Computed values

the reaction CH3C(CH2)C(CH3)CH3* → dmbd* + H* on Ru(10-11), dmbd: 2,3-dimethylbutadiene
functional: rev-vdW-DF2
remark: this method missed its lab check
activation barrier from the adsorbed reactant: 0.12 eV

reaction Rh(C2H4)2(Cp)* → Rh(C2H4)2* + (Cp)* on Rh(111)
functional: RPBE//rev-vdW-DF2
remark: the path may rise further; only an estimate, as no saddle converged; the reactant is unbound in this method, so this means little
activation barrier from the adsorbed reactant: 0.46 eV

SiHBr2(a) → SiHBr(a) + Br(a) on the Si-terminated (111) face of TiSi2, Strukturbericht C54
functional: optB88-vdW//rev-vdW-DF2
remark: the same calculation in rev-vdW-DF2 missed its lab check; the saddle has no imaginary mode on a rigid slab
activation barrier from the adsorbed reactant: 0.10 eV

SiHOH* → SiOH* + H* on Mo(110)
functional: r2SCAN+rVV10//rev-vdW-DF2
remark: the same calculation in rev-vdW-DF2 missed its lab check
activation barrier from the adsorbed reactant: 0.02 eV

dissociation step *Ti(NH3)F4 → *TiF4 + *NH3 on the (100) facet of TiN terminated by both N and Ti
functional: r2SCAN+rVV10//rev-vdW-DF2
remark: the same calculation in rev-vdW-DF2 missed its lab check
activation barrier from the adsorbed reactant: 1.32 eV

HCN* → CH* + N* on Al/Sc-terminated Al3Sc(111)
functional: r2SCAN+rVV10//rev-vdW-DF2
remark: the same calculation in rev-vdW-DF2 missed its lab check
activation barrier from the adsorbed reactant: 0.62 eV
energy of the transition state relative to the gas-phase reactant: -1.32 eV

reaction Ir(EtCp)(cod)* → Ir(cod)* + (EtCp)* on Ir(111), cod: 1,5-cyclooctadiene
functional: rev-vdW-DF2
remark: this method missed its lab check; the saddle is mainly another motion than the bond's breaking
activation barrier from the adsorbed reactant: 0.93 eV
energy of the transition state relative to the gas-phase reactant: -0.40 eV

the reaction Co(PF3)2* → Co(PF3)* + PF3* on Co(0001)
functional: rev-vdW-DF2
remark: this method missed its lab check; a bond is so stretched that an adsorbate may be little more than its pieces; a ligand is bound by another atom than usual; the saddle is mainly another motion than the bond's breaking; further bonds break past the saddle
activation barrier from the adsorbed reactant: 0.19 eV